With r2SCAN+SOC, we obtain for Pb incorporated on the Ga sublattice in cubic Cr6GaGe (Pm-3, cubic) (1 of 4 replaced) a density of states N(E) averaged over approximately EF ± 0.4 eV of 0.730 states/eV per atom.
Calculations on the (010) facet of monoclinic Ag2SiSe3 (P2_1/c, monoclinic) (6.9 Å thick film) with r2SCAN yield a surface energy of 0.3 J m⁻².